ZnCN2 in I-42d, N vacancy
functional: r²SCAN with HSE06 band edges
N_unpaired (q = +1): 0.00
N_unpaired (q = 0): 1
N_unpaired (q = -1): 0.00
N_unpaired (q = -2): 1

C40 VSi₂ in P6₄22, dilute Sb solute
functional: DFT (r2SCAN)
remark: it replaces Si
dissolution enthalpy under solute-saturated conditions: 1.91 eV
volume difference relative to the pure host: 10.1 Å³ per solute atom

SrLaSbTe in R3m, N_Te defect, defect formation energy minimized over growth conditions
functional: r²SCAN+rVV10 with HSE06 band edges
defect formation energy at the valence band maximum (q = 0): 1.89 eV
defect formation energy at the valence band maximum (q = -1): 1.92 eV

SrCaLaBiO₆ (010) in Pc, O-terminated, with O and LaO beneath
functional: DFT (r2SCAN)
outward relaxation of surface O atoms relative to the slab center: -0.43 Å

LaRh₅Si₂ (100) in Immm, LaRh₅Si₂-terminated, with LaRh₅Si₂ beneath
functional: DFT (r2SCAN)
outward relaxation of surface Rh atoms relative to the slab center: -0.10 Å
outward relaxation of surface Si atoms relative to the slab center: -0.08 Å
outward relaxation of surface La atoms relative to the slab center: -0.05 Å

trirutile MgTa₂O₆, Cr_Mg defect
functional: r²SCAN with HSE06 band edges
ε(0/1+) − Ev: 3.95 eV
donor ionization energy (0/1+): 0.45 eV

moganite (SiO₂), F_O defect, at (0.11, 0.16, 0.93), Wyckoff 8f
functional: r²SCAN with HSE06 band edges
remark: further charges may be stable
ε(1-/1+) − Ev: 5.23 eV
Ec − ε(1-/1+): 2.54 eV

h-BN, Mg_B–Hᵢ center
functional: PBE0
pairing energy (energy released on pairing) for (Mg_B-Hᵢ)• formed from Mg_B× + Hᵢ•: 2.34 eV
pairing energy (energy released on pairing) for (Mg_B-Hᵢ)× formed from Mg_B′ + Hᵢ•: 3.48 eV
pairing energy (energy released on pairing) for (Mg_B-Hᵢ)′′ formed from Mg_B′ + Hᵢ′: -0.32 eV

Ni2CoCl6 in C2/m
functional: r²SCAN+U+rVV10
energy cost of exfoliation per unit area (ΔE_exf): 13.9 meV/Å²
E_exfol/atom: 49 meV per atom
single-layer ionization energy (IE): 7.70 eV
depth of the monolayer conduction band minimum below the vacuum level: 4.57 eV

CaMn(BO₃)₂ (101̄1) in R3̄, O-terminated, with half a plane of Ca and B beneath, from the bulk band edges
functional: hybrid DFT (HSE06)
ionization potential: 7.84 eV

Ti₆SiAs₂ (112̄0) in P6̄2m, terminated by 2 Ti, with SiAs₂ beneath and, on the other side, Ti-terminated, with 2 Ti beneath
functional: DFT (r2SCAN)
γ_avg: 2.04 J/m²
mean tensile surface stress τ (in-plane average): 1.2 N/m

Ta2Ni3S8 in Pbam, interstitial S, in the growth that favours it most
functional: r²SCAN with HSE06 band edges
defect formation energy at the valence band maximum (q = +2): 0.08 eV
defect formation energy at the valence band maximum (q = +1): 0.65 eV
defect formation energy at the valence band maximum (q = 0): 0.99 eV